amorphous InGaZnO$_4$ surface with OH at an areal density of 6.9 nm⁻², surface In atom (bonded to 4 O, and to Cl of the adsorbate; 1.4 Å below the adsorbate-free surface's top heavy atom) beside intact adsorbed Si2Cl6, surface coverage 0.86 nm⁻² | PBEsol ΔSCF on r2SCAN+rVV10 geometries (remark: its lab check passed, but had no case like this; one small patch, and a learned potential made the glass; the surface is metastable, as it has a lower form; at best metastable, as a reacted form is lower; a bond of the surface opens) | indium 3d5/2 core-electron binding energy shift (ΔCEBE) from the same level in the substrate 1.04 eV
(101) surface of α-cristobalite SiO$_2$ with a single-silanol density of 4.9 nm⁻², In atom (in C6H20InN3; bonded to 3 N, and to 2 O of the surface) of reacted In(NMe2)3 (turned into C6H20InN3 (with H2 from the slab, on O)), surface coverage 0.61 nm⁻² | HSE06 ΔSCF on r2SCAN+rVV10 geometries (remark: not checked against measurements; other products may be lower) | core-level In 3d5/2 binding-energy shift (relative to In bonded to 3 N in gaseous In(NMe2)3) 0.56 eV
pristine bixbyite-type In$_2$O$_3$(111), surface In atom (bonded to 4 O, and to Cl of the adsorbate; 1.0 Å below the adsorbate-free surface's top heavy atom) beside reacted MoO2Cl2 (split into ClMoO2 (on In and O) and Cl (on In)), surface coverage 0.56 nm⁻² | PBEsol ΔSCF on r2SCAN+rVV10 geometries (remark: its lab check passed, but had no case like this; other products may be lower) | indium 3d5/2 core-electron binding energy shift (ΔCEBE) from the same level in the substrate 0.55 eV
pristine InP (110) facet, surface In atom (bonded to 3 P, and to N of the adsorbate; 0.1 Å below the adsorbate-free surface's top heavy atom) beside the adsorbed product of the step SiMe3(NMe2) → SiMe3* + NMe2*, surface coverage 0.68 nm⁻² | PBEsol ΔSCF on r2SCAN+rVV10 geometries (remark: its lab check passed, but had no case like this; the product may have lower forms) | indium 3d5/2 core-electron binding energy shift (ΔCEBE) from the same level in the substrate -0.38 eV
0.5 ML O(3-fold hollow)/Mo(110)-(2×1), In atom (in CH3In; bonded to C, and to 3 Mo of the surface) of reacted InMe3 (split into CH3In (on Mo) and 2 × CH3 (on Mo)), surface coverage 0.89 nm⁻² | r2SCAN ΔSCF on r2SCAN+rVV10 geometries (remark: not checked against measurements; other products may be lower) | core-level In 3d5/2 binding-energy shift (relative to In bonded to 3 C in gaseous InMe3, after adding the adsorbate-free surface's work function) -0.81 eV | initial-state part of the In 3d5/2 shift (relative to In bonded to 3 C in gaseous InMe3, after adding the adsorbate-free surface's work function) 2.29 eV | final-state (screening) part of the In 3d5/2 shift (relative to In bonded to 3 C in gaseous InMe3, after adding the adsorbate-free surface's work function) -3.10 eV